{"compound": "SnS2", "space_group": "P-3m1", "system": "1T polytype, in shear on (0001) along [2-1-10], other stresses relaxed", "method": "r2SCAN+rVV10", "remark": "the indices depend on the axes' setting, which may be turned 180° about c from the usual one", "min. phonon freq. (6.1% shear strain, small-supercell q-points, excl. Γ acoustic modes, imaginary if < 0) [THz]": 1.58}